* CuSe (space group #186): r2SCAN+rVV10 net magnetic moment 0.00 μB/atom
* Co2NbSn (space group Fm-3m): r2SCAN net magnetic moment 0.75 μB/atom; vs experiment: saturation moment per atom 0.13 μB (L2_1)